Simulation summary

GaAlBAs3 (No. 44), (100) slab, 9.4 Å thin film
functional: DFT-LDA
remark: doubtful
work function Φ: 4.94 eV